- adsorbate-free Ru(0001), surface Ru atom (bonded to 9 Ru, and to Si and I of the adsorbate; 0.1 Å above the adsorbate-free surface's top heavy atom) beside reacted SiH2I2 (split into Si (on Ru), 2 × H (on Ru) and 2 × I (on Ru)), coverage 0.99 × 10¹⁴ cm⁻²: RPBE ΔSCF on r2SCAN+rVV10 geometries (remark: its lab check passed, but had no case like this; other products may be lower) ruthenium 3d5/2 electron binding energy below the Fermi level after calibration against a single experimental peak 279.71 eV, Ru 3d5/2 relative binding energy (substrate line set to zero) -0.29 eV